r²SCAN+rVV10 run on BaPrCuS₃ (space group Cmcm) finished: rigidity modulus = 23 GPa, Young's modulus = 60 GPa